Simulation summary

- beta-Ga2O3 (space group C2/m), interstitial Fe, charge +3, 5 unpaired electrons, no free-carrier scattering, 1e20 defects/cm³: r2SCAN + T-matrix and Boltzmann transport (remark: this method missed its lab check on dopants that give free carriers; the defect's scattering is probably a little low; leaves out scattering by the defect's spin or reorientation; the longest shear waves are probably too slow) mean phonon relaxation rate due to defect scattering at 1 THz 2.4 ns⁻¹
- reaction Co(acac)2* → Co(acac)* + acac* on Si-terminated CoSi2(111) precovered with 4.7 I per nm², 1.49 nm² cell, acac: acetylacetonate: RPBE//rev-vdW-DF2 (remark: getting through the layer probably has a higher barrier; it binds differently on the clean surface) TS energy shift, covered minus clean surface, gas-referenced 0.91 eV
- a single Au adatom on monolayer WS2: rev-vdW-DF2 (remark: the same calculation in r2SCAN+rVV10 missed its lab check on barriers) surface migration energy by the hopping mechanism, easiest direction 0.060 eV
- the first transition state in the aqueous cleavage of the Al-O bond of AlCl2(H2O)-OAl(OH)2(H2O) (a cluster model of Al2O3) by F⁻, 3 further explicit waters, etchant at 1 mol/L, a path on which the metal first binds the new group; at this point: Al-F forms and H transfer: ωB97M-V/SMD//B3LYP-D4 WBI of the Al–O bond to the leaving group 0.42, charge of the central Al in Knizia's intrinsic atomic orbital scheme 1.21 e, IAO charge on the leaving O -0.88 e, Wiberg bond index of the forming Al–F bond 0.13
- InAlP2 (space group P-4m2, tetragonal), substitutional Co on the In site: HSE06 shortest Co–P separation, defect charge 0 2.37 angstrom, off-center distance of the Co dopant, charge state 0 0.02 angstrom, shortest Co–P separation, defect charge -1 2.37 angstrom, off-center distance of the Co dopant, charge state -1 0.01 angstrom
- reaction acac* → CH3C(CH)O* + CH3CO* on Ir(100), acac: acetylacetonate: optB88-vdW//rev-vdW-DF2 (remark: not checked against measurements) energy of reaction with all species adsorbed separately -0.71 eV
- InP, Si–N complex (Si_In–N_P), charge +1, C3v symmetry, local vibrational mode: the 6th highest of 6, 2-fold degenerate, in a phonon gap: r2SCAN (remark: its lab check passed, but had no case like this) change in harmonic wavenumber when the defect's silicon-28 atom is replaced by silicon-30 -2.0 1/cm, harmonic ¹⁴N → ¹⁵N isotope shift for the defect N atom -0.8 1/cm
- ZrSiO4 (space group I4_1/amd, tetragonal), H–F complex (H_i–F_O), charge +1, spin 1/2, about C1 symmetry, nucleus: F with 1 Si at 1.66 Å and 2 Zr at 2.35 to 2.54 Å, part of the defect, 2.35 Å from the atom with the most spin: HSE06 (remark: this charge is never the stable one; in a test radical the isotropic part was over 25% off the all-electron value) isotropic part of the fluorine-19 hyperfine coupling -4.26 MHz, anisotropic ¹⁹F hyperfine constant b (A∥ = a + 2b) 12.3 MHz
- amorphous Ga-Zn-O with Ga:Zn = 5:1, O atom (bonded to 2 Ga and 1 Zn; 3.66 Å from the defect) at an O vacancy holding one H (charge -1; as H on metal; the missing O was bonded to 3 Ga; nearest metals Ga at 1.6 Å, Ga at 2.1 Å, Ga at 2.2 Å, Zn at 3.2 Å and Ga at 3.6 Å): HSE06 on r2SCAN geometries (remark: such values missed their lab check; a learned potential made the glass; metals trap two of the electrons) C_Q (e²qQ/h) of ¹⁷O 4.54 MHz
- Si dangling-bond defect backed by Ge, O and Si, one each, near the interface of HfO2/SiO2 on Si0.75Ge0.25(001) strained to Si, 0.6 Å into the Si0.75Ge0.25 from interface 1, the upper (001) face of Si0.75Ge0.25 against SiO2, total charge 0, reaction: Si• + H2O → Si-OH + H: LC-ωPBE (remark: one path at one site in one model; the released atom ends up bonded, not free; an end point may not be fully relaxed; the path dips below its start; the path dips below its end; the products have a lower arrangement; not checked against measurements) EFS − EIS -0.13 eV
- antipolar orthorhombic (Pbca) Hf0.25Zr0.75O2 with Y on 12.5% of the cation sites and compensating vacancies on 3.12% of the O sites, stress-free, one quasi-random Zr21Hf7Y4O62 cell: r2SCAN+rVV10 cell volume normalised by the number of cation sites 34.28 Å3
- AlN, vacancy–Mg complex (V_N–Mg_Al), charge +1, spin 1/2, about Cs symmetry, nucleus: N with 4 Al at 1.84 to 1.92 Å, 1.84 Å from the atom with the most spin, mean of 2 alike: DD-PBE0 on HSE06 geometries a_iso(¹⁴N) 4.58 MHz, axial part b of the ¹⁴N hyperfine interaction (A∥ = a_iso + 2b) 1.28 MHz, ¹⁴N nuclear quadrupole coupling constant 0.34 MHz, site spin magnetisation (Voronoi-cell integration) 0.025 electrons
- C-type Y2O3, substitutional Cu on the Y site, charge -2, on the Y site with 6 O at 2.25 to 2.33 Å, atom: O with 3 Y at 2.13 to 2.22 Å, 2.6 Å from the defect: HSE06 ΔSCF on r2SCAN geometries (remark: such values missed their lab check) O 1s core-level binding energy shift from the defect-free crystal -1.33 eV
- 1 ML H(fcc)/Ru(0001), I atom (in a molecule with no bond to the surface; bonded to Hf; one of 4 alike) of intact adsorbed HfI4, adsorbate coverage of 0.99 per nm²: r2SCAN on r2SCAN+rVV10 geometries (remark: a charge-transfer final state, so the main line may lie higher) q_Bader(I) with the core hole (hole charge included) 0.07 e, adsorbate's uptake of Bader electrons in response to core ionisation (overstates the charge transfer) 0.55
- [Co(SO4)(OH)(H2O)4](aq), octahedral, singlet, ligand bound by 1 sulfuryl O; ligand, in any protonation state: sulfate: B3LYP-D4/C-PCM with no outer waters harmonic frequency of the highest-energy normal mode 3780 1/cm
- ZrN (space group Fm-3m), Ge migration by the vacancy mechanism, on N's site, paired with a vacancy of N: optB86b-vdW on r2SCAN geometries (remark: not checked against measurements) Eb(solute–vacancy), with Eb > 0 for attraction 0.15 eV
- BN (space group F-43m), Cu on B's site, charge -1, spin 1/2, about Cs symmetry, nucleus: Cu with 4 N at 1.81 to 1.82 Å, part of the defect and with the most spin: DD-PBE0 on HSE06 geometries (remark: transition-metal guests' couplings missed their lab check; much of the isotropic part may be the PAW potential's error; the orbital term is left out, and may be large) Fermi contact contribution to the ⁶³Cu hyperfine coupling -187 MHz
- InGaZnO4 (space group P2/m, monoclinic), vacancy–W complex (V_Ga–W_In), ordered cation arrangement, at the In site with 6 O nearest neighbours, mean distance 2.19 Å, net magnetization 1 μB in charge state +1 and 0 μB in charge state 0, metastable structure in charge state +1: HISS (remark: the same atoms are lower as another defect; such barriers missed their lab check, and real ones can be far lower) ΔEb for electron capture, q = +1 (classical, from potential energy curves along the configuration coordinate) 0.25 eV, electron capture barrier from Marcus theory (initial charge state +1) 0.33 eV, Marcus hole-capture barrier, q = 0 0.00 eV
- BaF2 (space group Fm-3m, cubic), fluorite structure, uniaxial tension along [110], all other stress components relaxed: RPBE true tensile stress at 15% strain 5.10 GPa
- amorphous InGaZnO_x (In/Ga/Zn molar ratio 1/2/1), Ga atom (bonded to 4 O; 3.68 Å from the defect) at an O vacancy holding one H (charge -1; as H on metal; the missing O was bonded to 1 In, 1 Ga and 1 Zn; nearest metals Zn at 1.7 Å, Ga at 1.9 Å, In at 2.6 Å, Ga at 3.0 Å and Ga at 3.4 Å): HSE06 on r2SCAN geometries (remark: such values missed their lab check; a learned potential made the glass; it may ionize in a larger cell; metals trap two of the electrons, and in HSE06 such forms are almost never as stable as charge +1) C_Q(⁷¹Ga) 16.5 MHz
- bare bixbyite In2O3(111), ligand transfer O* + MoF6 → O-MoF5* + F*, which hands F to a top In atom (originally bonded to 5 O), 1.78 nm² cell: rev-vdW-DF2//r2SCAN+rVV10 (remark: not checked against measurements) energy of adsorption before the reaction step (negative if bound) -1.26 eV
- β-Si3N4 (space group P6_3/m, hexagonal), substitutional K on the Si site, defect charge -3, off-center K resembling an interstitial next to a vacancy, scattering by free carriers excluded, mean over crystal directions: r2SCAN + T-matrix and Boltzmann transport (remark: this method missed its lab check on dopants that give free carriers; the defect's scattering is probably a little low; rough, as it's largely extrapolated to long waves; this method makes the pure crystal's conductivity far too high; rough, as a distortion around the defect is nearly unstable) lattice thermal conductivity at room temperature for a defect concentration of 1 × 10²¹ cm⁻³ 28.4 W/(m K)
- α-cristobalite SiO2(101) with 4.9 single silanols per nm², reaction O-Si(SiCl3)Cl2* + H2O → O-SiCl2(OH)* + SiHCl3 (co-reactant's ligand exchange; following O-H* + Si2Cl6 → O-Si(SiCl3)Cl2* + HCl; the grafted Si is bonded to one O of the surface; SiCl3 = trichlorosilyl), 1.63 nm² cell: r2SCAN+rVV10 (remark: not checked against measurements) energy change on reactant adsorption (adsorbed minus separated) -0.69 eV, ΔE from infinitely separated reactants to infinitely separated products for the best of the sites tested -1.30 eV
- bare Ge(111)-(2×2) with adatoms and rest atoms, with adsorbed O3, intact molecule, surface coverage 0.60 nm^-2: r2SCAN+rVV10 (remark: this method missed its lab check; at best metastable, as a reacted form is lower in r2SCAN+rVV10; a bond of the surface opens) binding energy to the surface (negative if bound) -2.92 eV